Computed values

Calculations on Na<sub>2</sub>Ag<sub>2</sub>NiCl<sub>6</sub> (C2/m, monoclinic) with HSE06 hybrid DFT yield a theoretical electronic band gap of 3.6 eV.
With r2SCAN meta-GGA, we obtain for LiRa<sub>2</sub>ReO<sub>6</sub> (Fm-3m, cubic) a theoretical electronic band gap of 2.4 eV.